DFT results

r²SCAN+rVV10 gives a freestanding ZrO2 membrane with (010) faces and 6 cation layers, derived from the monoclinic P21/c polymorph (with 1 × (3 O replaced by 2 N) on each face per 27 Å² cell) (remark: not checked against measurements) a mean QTAIM charge of the cations in cation plane 1 from the surface (top and bottom averaged) of 2.49 e, a mean QTAIM charge of the cations in cation plane 2 from the surface (top and bottom averaged) of 2.54 e and a mean QTAIM charge of the cations in cation plane 3 from the surface (top and bottom averaged) of 2.67 e.
r²SCAN+rVV10 predicts that a (0001)-cut slab of B4 (wurtzite, P63mc) GaN with 2 cationic layers and vacuum on both sides (2×2 cell, with 3 × (OH⁻ added on the positive face and H⁺ added on the negative face) per 35 Å² cell) (remark: not checked against measurements) has a mean cation Bader charge QB in cation layer 1 from the positively polarised surface of 1.69 e and a mean cation Bader charge QB in cation layer 2 from the positively polarised surface of 1.63 e.
r²SCAN+rVV10 gives an isolated slab with 6 metal-atom layers built from bulk ferroelectric Pca21 Hf0.5Zr0.5O2 in the (100) orientation (polar axis c, Hf and Zr in alternate planes, bare) (remark: not checked against measurements) a mean cation Bader charge QB in cation layer 1 from the positively polarised surface of 2.59 e, a mean cation Bader charge QB in cation layer 2 from the positively polarised surface of 2.66 e, a mean cation Bader charge QB in cation layer 3 from the positively polarised surface of 2.67 e, a mean cation Bader charge QB in cation layer 4 from the positively polarised surface of 2.67 e, a mean cation Bader charge QB in cation layer 5 from the positively polarised surface of 2.66 e and a mean cation Bader charge QB in cation layer 6 from the positively polarised surface of 2.59 e.
r²SCAN+rVV10 predicts that a freestanding HfO2 membrane with (111) faces and 2 cation layers, derived from the monoclinic P21/c polymorph (bare) (remark: not checked against measurements) has a mean QTAIM charge of the cations in cation plane 1 from the surface (top and bottom averaged) of 2.62 e.